* CuAuY2Si2 (P-6m2, No. 187), Pt replacing Cu (Pt_Cu), 1 of 4 replaced: r2SCAN+rVV10 energy of substitution -1.7 eV
* Zn9Sc2Ca (C2/m, No. 12), Al replacing Zn (Al_Zn) (site 2 of 3), 1 of 27 replaced: r2SCAN+SOC (remark: doubtful: it includes the strain energy of another functional's geometry) energy of substitution 0.0 eV
* WCo2Si2 (I4/mmm, No. 139), Mo replacing W (Mo_W), 1 of 5 replaced: BEEF-vdW (remark: doubtful: it includes the strain energy of another functional's geometry) energy of substitution -0.6 eV
* BiGaTeO6 (P312), Ge substituting for Ga, 1 in 6: DFT (r2SCAN) energy of substitution 2.4 eV
* PdFe2Zr5 (I4/mcm, No. 140), Mo replacing Fe (Mo_Fe), 1 of 8 replaced: MS-B86bl (remark: doubtful: it includes the strain energy of another functional's geometry) energy of substitution 0.8 eV
* scandium monotelluride (P63/mmc, No. 194), Bi replacing Sc (Bi_Sc), 1 of 16 replaced: DFT (LDA) (remark: doubtful: it includes the strain energy of another functional's geometry) energy of substitution 4.0 eV
* InNa3P2O8 (C2/m, No. 12), N replacing O (N_O) (site 3 of 3), 1 of 24 replaced: DFT (LDA) (remark: doubtful: it includes the strain energy of another functional's geometry) energy of substitution 5.0 eV
* Sc3Te2Se2 (P-1), Ga substituting for Sc (next to 3 Se and 3 Te), 1 in 12: hybrid DFT (HSE06) energy of substitution 2.8 eV
* CuC2N3 (Cmcm), Sn substituting for Cu, 1 in 6: r2SCAN+D3(BJ) energy of substitution 1.4 eV
* W3Si5C8 (Pm, No. 6), Sn replacing C (Sn_C) (site 6 of 8), 1 of 16 replaced: r2SCAN+SOC (remark: doubtful: it includes the strain energy of another functional's geometry) energy of substitution 3.7 eV
* Cu2NpGe2 (I4/mmm, No. 139), Mn replacing Cu (Mn_Cu), 1 of 10 replaced: DFT (r2SCAN) (remark: doubtful: it includes the strain energy of another functional's geometry) energy of substitution -0.3 eV
* La2CuO4 (Cmce), In substituting for Cu, 1 in 4: hybrid DFT (HSE06) (remark: doubtful: it includes the strain energy of another functional's geometry) energy of substitution -1.3 eV
* Rh3W (P63/mmc, No. 194), Cr replacing W (Cr_W), 1 of 6 replaced: r2SCAN+rVV10 energy of substitution 0.6 eV
* GaInCu2S4 (I-42m, No. 121), Ag replacing Cu (Ag_Cu), 1 of 8 replaced: DFT (r2SCAN) energy of substitution 0.5 eV
* trirutile-type Bi2MgO6, W replacing Bi (W_Bi), 1 of 8 replaced: PET-MAD-S 1.6 (machine-learned potential) energy of substitution -6.1 eV
* Bi4Sb2S2Te7 (P1), Ge substituting for Bi (site 3 of 4), 1 in 8: rVV10 energy of substitution 0.6 eV
* CrPtPd6 (P4/mmm), Au substituting for Pt, 1 in 4: SevenNet-0 (machine-learned potential) energy of substitution -0.2 eV
* AlMoTa2N2 (P21/m, No. 11), Ti replacing Ta (Ti_Ta) (site 1 of 2), 1 of 8 replaced: DFT (PBEsol) energy of substitution -1.4 eV
* Al3In4As6Sb (Cm, No. 8), Sn replacing In (Sn_In) (site 1 of 4), 1 of 12 replaced: SevenNet-0 (machine-learned potential) energy of substitution 0.5 eV
* Al2W3Zr3C4 (P3m1, No. 156), Ti replacing Zr (Ti_Zr) (site 2 of 3), 1 of 12 replaced: r2SCAN+SOC (remark: doubtful: it includes the strain energy of another functional's geometry) energy of substitution -0.1 eV
* CsAgTeS3 (P21/c), Sb substituting for S (site 3 of 3), 1 in 12: AM05 (remark: doubtful: it includes the strain energy of another functional's geometry) energy of substitution 1.7 eV
* TiCuGe (I4/mmm, No. 139), Ga replacing Ge (Ga_Ge), 1 of 18 replaced: DFT (LDA) (remark: doubtful: it includes the strain energy of another functional's geometry) energy of substitution 0.5 eV
* W2S2SeTe (P3m1, No. 156), Bi replacing Te (Bi_Te) (site 2 of 2), 1 of 6 replaced: r2SCAN+rVV10 energy of substitution 1.2 eV
* CoMn2Ge (F-43m, No. 216), Nb replacing Ge (Nb_Ge), 1 of 8 replaced: DFT (r2SCAN) energy of substitution 0.4 eV